With PBE, we obtain for orthorhombic rubidium metaarsenite (No. 57) a density of 3.68 g/cm³, an energy above competing phases of -38 meV/atom and a cohesive energy of 4.01 eV/atom.

Calculations on triclinic CsPbO(CO$_3$) (No. 1) with r²SCAN yield a density of 5.60 g/cm³ and a cohesive energy of 4.71 eV/atom.

With r2SCAN+U+rVV10, we obtain for LuMnO3 (Pnma) a density of 8.47 g/cm³.

With PBE, we obtain for Zr2Bi (I4/mmm) a density of 9.01 g/cm³, an energy above competing phases of -10 meV/atom, a cohesive energy of 5.31 eV/atom and a states at Fermi level of 0.87 per eV per atom.

Calculations on SrPtSn (Pnma) with r²SCAN yield a density of 9.11 g/cm³, a cohesive energy of 4.51 eV/atom and a states at Fermi level of 0.39 per eV per atom.

Calculations on tetragonal AcTh$_2$P$_2$ (No. 129) with r²SCAN yield a density of 8.37 g/cm³ and a cohesive energy of 5.80 eV/atom.

With r²SCAN, we obtain for trigonal GdRh$_3$Pb$_2$ (No. 164) a density of 12.72 g/cm³, an energy above competing phases of 59 meV/atom, a cohesive energy of 4.71 eV/atom and a states at Fermi level of 0.65 per eV per atom.

Calculations on MgMoBe4 (F-43m) with r²SCAN yield a density of 4.00 g/cm³, an energy above competing phases of 294 meV/atom, a cohesive energy of 3.65 eV/atom and a states at Fermi level of 0.57 per eV per atom.

With r²SCAN, we obtain for hexagonal YCo$_4$Ni (No. 194) a density of 7.76 g/cm³, an energy above competing phases of 39 meV/atom, a cohesive energy of 4.72 eV/atom and a states at Fermi level of 0.72 per eV per atom.

Calculations on Ba3Sb2B2Se8 (C2/m) with r2SCAN+rVV10 yield a density of 5.00 g/cm³, an energy above competing phases of 53 meV/atom and a cohesive energy of 4.20 eV/atom.

With r²SCAN, we obtain for Rb2CoMnO4 (I-4) a density of 4.53 g/cm³, a cohesive energy of 4.28 eV/atom and a states at Fermi level of 0.28 per eV per atom.

Calculations on monoclinic KNiO (No. 12) with r2SCAN+rVV10 yield a density of 3.06 g/cm³ and a cohesive energy of 3.84 eV/atom.

With r2SCAN+rVV10, we obtain for monoclinic Ga(OH)F$_2$ (No. 9) a density of 4.60 g/cm³, an energy above competing phases of 7 meV/atom and a cohesive energy of 4.28 eV/atom.

Calculations on monoclinic NaAlSi$_2$N$_4$ (No. 7) with r²SCAN yield a density of 3.22 g/cm³, an energy above competing phases of 103 meV/atom and a cohesive energy of 5.36 eV/atom.

With r²SCAN, we obtain for monoclinic Cu$_2$SiSe$_3$ (No. 9) a density of 5.25 g/cm³, an energy above competing phases of 18 meV/atom and a cohesive energy of 3.69 eV/atom. Experiment gives Cu2SiSe3 (Cc) a density of 5.15 g/cm³ (β, monoclinic).

With r²SCAN, we obtain for hexagonal Nb$_5$Al$_3$B (No. 193) a density of 6.46 g/cm³, an energy above competing phases of 15 meV/atom, a cohesive energy of 5.93 eV/atom and a states at Fermi level of 0.40 per eV per atom.

Calculations on monoclinic KTlI$_2$ (No. 8) with r²SCAN yield a density of 4.29 g/cm³ and a cohesive energy of 2.56 eV/atom.

With r²SCAN, we obtain for chalcopyrite ZnSnAs2 (I-42d) a density of 5.48 g/cm³, an energy above competing phases of -94 meV/atom and a cohesive energy of 2.88 eV/atom. Measurements on it find a density of 5.53 g/cm³ (298 K, pycnometry).

With PBE, we obtain for Cs3YF6 (Fm-3m) a density of 3.91 g/cm³, an energy above competing phases of 31 meV/atom and a cohesive energy of 4.62 eV/atom.

With r²SCAN, we obtain for ScAlBC (P-3m1) a density of 3.55 g/cm³, a cohesive energy of 5.96 eV/atom and a states at Fermi level of 0.18 per eV per atom.

Calculations on hexagonal HfTa$_2$B$_6$ (No. 194) with r²SCAN yield a density of 11.97 g/cm³, an energy above competing phases of 36 meV/atom, a cohesive energy of 7.42 eV/atom and a states at Fermi level of 0.25 per eV per atom.

With PBE, we obtain for NaNbS2 (P63/mmc) a density of 4.13 g/cm³, an energy above competing phases of -52 meV/atom and a cohesive energy of 4.79 eV/atom.

Calculations on chalcopyrite magnesium silicon arsenide with r²SCAN yield a density of 3.59 g/cm³, an energy above competing phases of -21 meV/atom and a cohesive energy of 3.45 eV/atom.

Calculations on orthorhombic TaTcO$_4$Cl$_4$ (No. 38) with vdW-DF3-opt2 yield a density of 3.92 g/cm³ and an energy above competing phases of 49 meV/atom.

With r²SCAN, we obtain for orthorhombic Cs$_2$Ga$_2$GeSb$_4$ (No. 72) a density of 4.91 g/cm³, an energy above competing phases of 40 meV/atom and a cohesive energy of 2.70 eV/atom.

With r2SCAN+rVV10, we obtain for cinnabar-type mercury selenide a density of 8.89 g/cm³, an energy above competing phases of -157 meV/atom and a cohesive energy of 1.98 eV/atom. Measurements on HgSe (F-43m) find a cohesive energy of 344 kJ/mol (heats of formation). Measurements on HgSe (sphalerite, F-43m) find a density of 8.25 g/cm³.

Calculations on NaSi (C2/c) with r²SCAN yield a density of 1.79 g/cm³, an energy above competing phases of -62 meV/atom and a cohesive energy of 2.94 eV/atom.

Calculations on FeZn3 (P63/mmc) with r²SCAN yield a density of 7.93 g/cm³, an energy above competing phases of 52 meV/atom, a cohesive energy of 2.24 eV/atom and a states at Fermi level of 0.34 per eV per atom.

With rev-vdW-DF2, we obtain for rhombohedral cesium tin fluoride (No. 148) a density of 3.84 g/cm³ and an energy above competing phases of 80 meV/atom.

With r²SCAN, we obtain for orthorhombic LiCrSe$_2$ (No. 58) a density of 5.10 g/cm³, an energy above competing phases of 106 meV/atom, a cohesive energy of 3.54 eV/atom and a states at Fermi level of 0.02 per eV per atom.

Calculations on tetragonal Zr$_2$Co$_4$AlSn (No. 123) with PBE yield a density of 7.92 g/cm³, an energy above competing phases of 12 meV/atom, a cohesive energy of 5.33 eV/atom and a states at Fermi level of 0.35 per eV per atom.

With r2SCAN+rVV10, we obtain for orthorhombic BaSrSbCl (No. 62) a density of 4.38 g/cm³, an energy above competing phases of 36 meV/atom and a cohesive energy of 4.02 eV/atom.